the aqueous cleavage of the Si-N bond of Si(CH3)(NH2)2-NHSiH3 (a cluster model of SiCN) by HF with HCl, 3 further explicit waters, etchant at 1 mol/L, its parts already together, an alternative to the lowest path found, associative path | ωB97M-V/C-PCM//B3LYP-D4 (remark: this method missed its lab check; ωB97M-V's Si-N barriers are far below those from measured etch rates) | Gibbs free energy of activation ΔG‡ at 25 °C for the greatest climb from the reactants or any previously reached minimum 56.2 kJ mol⁻¹
Mn diffusion along the (10-12)[1-210] symmetric tilt grain boundary in hcp Ru | r2SCAN (remark: this method missed its lab check) | diffusion activation energy along [1-210], including any defect formation 3.71 eV | diffusion activation energy along [10-1-1], including any defect formation 4.09 eV
SiC (space group F-43m), C vacancy at the Si core of the 90° Shockley partial, Burgers vector 1/6⟨112⟩, line along ⟨110⟩, glide plane (111), core structure: glide set, with the double-period reconstruction, one defect per 12.3 Å of line | HSE06 on r²SCAN geometries (remark: the same calculation in r2SCAN missed its lab check in Si) | dislocation binding energy of the defect with charge +2, positive if attractive 1.30 eV | dislocation binding energy of the defect with charge +1, positive if attractive 1.92 eV | dislocation binding energy of the defect with charge 0, positive if attractive 2.52 eV
ordered Ga<sub>0.25</sub>Al<sub>0.75</sub>P (space group No. 215), As<sub>Ga</sub> center, atomically ordered alloy | HSE06 | d<sub>min</sub>(As–P), q = +2 2.35 Å | off-centre displacement of the As atom at charge +2 0.01 Å | d<sub>min</sub>(As–P), q = 0 2.49 Å | off-centre displacement of the As atom at charge 0 0.00 Å
amorphous mixed oxide of indium, gallium and zinc in the atomic proportions 1:2:1, O atom (bonded to 1 In, 1 Ga and 2 Zn at 1.82 to 2.17 Å), defect-free quenched configuration #6 | r2SCAN (remark: such values missed their lab check; a learned potential made the glass) | C_Q (e²qQ/h) of ¹⁷O 2.41 MHz | electric field gradient asymmetry parameter 0.83
half-monolayer (2×1) phase of O in triply coordinated sites on W(110), surface O atom (bonded to 2 W, and to Mo of the adsorbate; 0.4 Å above the adsorbate-free surface's top heavy atom) beside reacted MoF6 (split into F5Mo (on O and W) and F (on W)), surface coverage 0.88 nm⁻² | RPBE ΔSCF on r²SCAN+rVV10 geometries (remark: its lab check passed, but had no case like this; other products may be lower) | O 1s BE (vs. E<sub>F</sub>, one-point calibration to experiment) 530.98 eV
hexagonal La<sub>2</sub>O<sub>3</sub>, H<sub>i</sub>-Ge<sub>La</sub> associate, charge +1, spin 1/2, about Cs symmetry, nucleus: La with 7 O at 2.34 to 2.66 Å, 3.45 Å from the atom with the most spin | PBEsol on HSE06 geometries (remark: this charge is never the stable one) | Voronoi spin population of the atom 0.006 electrons
O2 Ti1 (space group No. 136), rutile-type lattice, shear plane (001), shear direction [010], with relaxation of all other stresses | RPBE (remark: not checked against measurements; in r2SCAN an instability sets in before the peak) | engineering shear strain at peak shear stress 31.5 %
the reaction HCOOH* → HCO* + OH* on Rh(211) precovered with 1.7 hfac per nm², 1.78 nm² cell, hfac: hexafluoroacetylacetonate | harmonic transition-state theory on r²SCAN+rVV10//rev-vdW-DF2 (remark: the same calculation in rev-vdW-DF2 missed its lab check on clean surfaces' barriers; the layer has a lower arrangement that the search missed; the search may have missed a lower arrangement of the layer; any barrier to entering the layer is left out; the slab's lower magnetic state isn't used) | log10 of the unblocked reaction probability per gas-surface encounter at 300 °C (no blocking by the layer) -0.1
Si, Cr<sub>i</sub>-Zn<sub>Si</sub> associate, charge -1, spin 5/2, about C3v symmetry, nucleus: Si with 3 Si at 2.34 to 2.38 Å, 1 Zn at 2.45 Å and 1 Cr at 2.68 Å, 2.68 Å from the atom with the most spin, mean of 3 alike | r²SCAN on HSE06 geometries (remark: rough, as it's sensitive to the k-mesh; the isotropic part lacks core polarization) | Si-29 contact hyperfine constant 4.80 MHz | ²⁹Si anisotropic hyperfine parameter b (with A∥ = a + 2b) -1.90 MHz
a free-standing (011) film of 8 cation layers cut from monoclinic (P21/c) Hf0.5Zr0.5O2, Hf and Zr in alternate planes, with 1 NH3 taken up on each face per 38 Å² cell | r²SCAN+rVV10 (remark: not checked against measurements; sensitive to the arrangement of H) | cation interlayer distance d_1,2, counted from the higher-vacuum-level face 1.409 Å | cation interlayer distance d_2,3, counted from the higher-vacuum-level face 2.203 Å | cation interlayer distance d_3,4, counted from the higher-vacuum-level face 1.517 Å | cation interlayer distance d_4,5, counted from the higher-vacuum-level face 2.162 Å | cation interlayer distance d_5,6, counted from the higher-vacuum-level face 1.516 Å | cation interlayer distance d_6,7, counted from the higher-vacuum-level face 2.205 Å
β-Ga2O3 (space group C2/m), Li on Ga's site next to Sn on Ga's site, charge +1, spin 1, on the Ga site with 4 O at a mean 1.84 Å and the Ga site with 6 O at a mean 2.00 Å, about Cs symmetry, nucleus: Ga with 4 O at 1.81 to 1.89 Å, 1.89 Å from the atom with the most spin, mean of 2 alike | HSE06 (remark: the sign means little, as η is near 1) | ⁶⁹Ga quadrupole coupling constant 23.7 MHz | asymmetry parameter η 0.98
gaseous CF3Cl, name: chlorotrifluoromethane | binary-encounter-Bethe (BEB) theory on G0W0 levels//ωB97X-D3(BJ) (remark: this method missed its lab check) | peak value of the total electron ionisation cross-section Q<sub>ion</sub> 7.83 Å²
bixbyite Y<sub>2</sub>O<sub>3</sub>, Ni<sub>Y</sub> center, charge 0, spin 1/2, on the Y site with 6 O at a mean 2.28 Å, about Ci symmetry, nucleus: Y with 6 O at 2.24 to 2.34 Å, 3.4 Å from the atom with the most spin, mean of 2 alike | HSE06 (remark: hardly checked against measurements for such a metal; the isotropic part lacks core polarization) | ⁸⁹Y isotropic hyperfine coupling constant -1.03 MHz | ⁸⁹Y dipolar hyperfine coupling constant T (A∥ = A<sub>iso</sub> + 2T) 0.18 MHz
bare Ta(110), ordered monolayer of the alkyne C8H6 (R-C≡CH → RCC* + ½ H2, R = phenyl) | optB88-vdW on rev-vdW-DF2 geometries (remark: this kind of calculation missed its lab check) | surface density that minimises the energy per adsorbed molecule (3.72, 4.35 and 5.21 compared) 3.72 molecules/nm²
gaseous Cu(acac)(C2Me2)⁺, doublet, cation of: (acetylacetonato)(2-butyne)copper | ωB97X-D3(BJ) | zero-point energy correction 5.442 eV